monoclinic Pb$_4$Sr$_2$Te$_3$Se$_3$ (C2/m, monoclinic) by mBEEF (remark: doubtful: it includes the strain energy of another functional's geometry) -> alloy formation enthalpy from the Immm parent compounds SrPb$_2$Te$_3$ and SrPb$_2$Se$_3$ 16.25 meV per atom